| Compound | Space group | Functional | Result |
|---|---|---|---|
| Sb4Te3 | R-3m, no. 166 | r2SCAN+rVV10 | localized surface plasmon resonance quality factor −ε1/ε2 at 633 nm 0.23; reflectance at 633 nm 72 % |
| ReSi | P213 | r2SCAN | localized surface plasmon resonance quality factor −ε1/ε2 at 633 nm 0.00; reflectance at 633 nm 39 %; visible light transmittance of a film 10 nm thick 27 %; reflectance difference between polarizations at 633 nm 0 points; intermediate-to-maximum principal plasma frequency ratio 1; mean imaginary relative permittivity ε″ due to interband transitions in the 800–2500 nm range 32.2 |
| WC-type ZrTe | - | r2SCAN+rVV10 | localized surface plasmon resonance quality factor −ε1/ε2 at 633 nm 0.00; reflectance at 633 nm 44 % |
| pilsenite (Bi4Te3) | - | r2SCAN+rVV10 | localized surface plasmon resonance quality factor −ε1/ε2 at 633 nm 0.00; reflectance at 633 nm 69 %; reflectance difference between polarizations at 633 nm 2 points |
| Bi8Te3 | R-3m, no. 166 | r2SCAN | localized surface plasmon resonance quality factor −ε1/ε2 at 633 nm 0.22; reflectance at 633 nm 72 %; visible light transmittance of a film 10 nm thick 8 % |
| NbSb2 | C2/m | r2SCAN+rVV10 | localized surface plasmon resonance quality factor −ε1/ε2 at 633 nm 0.00; reflectance at 633 nm 49 % |
| 1T-TiTe2 | P-3m1, no. 164 | r2SCAN+D4 | localized surface plasmon resonance quality factor −ε1/ε2 at 633 nm 0.00; reflectance at 633 nm 32 %; flat-surface solar absorptance 56 %; visible light transmittance of a film 10 nm thick 45 % |
| Y4C7 | P2_1/c, no. 14 | r2SCAN | localized surface plasmon resonance quality factor −ε1/ε2 at 633 nm 0.00; reflectance at 633 nm 37 %; visible light transmittance of a film 10 nm thick 37 %; reflectance difference between polarizations at 633 nm 15 points; color coordinate difference a* − b* -4 |
| β-Ag2Te | - | r2SCAN | localized surface plasmon resonance quality factor −ε1/ε2 at 633 nm 0.00; reflectance at 633 nm 42 %; visible light transmittance of a film 10 nm thick 29 %; reflectance difference between polarizations at 633 nm 3 points; mean imaginary relative permittivity ε″ due to interband transitions in the 800–2500 nm range 4.5; average 700–1350 nm optical absorption per particle volume for a small spherical nanoparticle in water 1.8 μm² per μm³ |
| NiCuS4 | P2_1/c, no. 14 | r2SCAN | localized surface plasmon resonance quality factor −ε1/ε2 at 633 nm 0.00; reflectance at 633 nm 26 %; visible light transmittance of a film 10 nm thick 61 %; reflectance difference between polarizations at 633 nm 4 points; intermediate-to-maximum principal plasma frequency ratio 0.99; color coordinate difference a* − b* 15 |
| Bi4PbCd3Cs2 | P-4m2, no. 115 | r2SCAN | localized surface plasmon resonance quality factor −ε1/ε2 at 633 nm 0.00; reflectance at 633 nm 40 %; visible light transmittance of a film 10 nm thick 22 %; reflectance difference between polarizations at 633 nm 11 points |
| TiRuSi | Pnma | r2SCAN+rVV10 | localized surface plasmon resonance quality factor −ε1/ε2 at 633 nm 0.00; reflectance at 633 nm 54 % |
| TiTeS | P3m1 | r2SCAN+D4 | localized surface plasmon resonance quality factor −ε1/ε2 at 633 nm 0.00; reflectance at 633 nm 36 %; flat-surface solar absorptance 55 %; visible light transmittance of a film 10 nm thick 39 % |
| BaSn2 | P-3m1 | r2SCAN+rVV10 | localized surface plasmon resonance quality factor −ε1/ε2 at 633 nm 0.00; reflectance at 633 nm 48 %; visible light transmittance of a film 10 nm thick 21 %; reflectance difference between polarizations at 633 nm 3 points |
| AuScSi | P-6m2, no. 187 | r2SCAN | localized surface plasmon resonance quality factor −ε1/ε2 at 633 nm 0.00; reflectance at 633 nm 51 %; visible light transmittance of a film 10 nm thick 25 %; reflectance difference between polarizations at 633 nm 24 points; mean imaginary relative permittivity ε″ due to interband transitions in the 800–2500 nm range 20.6; average 700–1350 nm optical absorption per particle volume for a small spherical nanoparticle in water 3.0 μm² per μm³ |
| Ta4N5 | I4/m, no. 87 | r2SCAN | localized surface plasmon resonance quality factor −ε1/ε2 at 633 nm 0.05; reflectance at 633 nm 68 %; visible light transmittance of a film 10 nm thick 20 % |